{"compound": "2×1-reconstructed Si(001), otherwise H-terminated", "system": "reaction C2H2(g) → C2H2* (addition to dangling bonds; one C atom bonds to each site) at the two atoms of one dimer (bare Ge and bare Ge), surface cell area 2.36 nm²", "method": "r²SCAN+rVV10", "distance between C and Ge at the transition state, the shorter of two bonds the reaction forms [Å]": 2.11, "TS bond distance C-Ge, longer of the two bonds formed in the reaction [Å]": 2.98, "lower limit of the transition-state imaginary frequency [cm⁻¹]": 214}